Calculated properties

compound	space group	functional	first-stage gravimetric tellurium release capacity [%]
CaGeTe2	Pm	r2SCAN+rVV10	34.7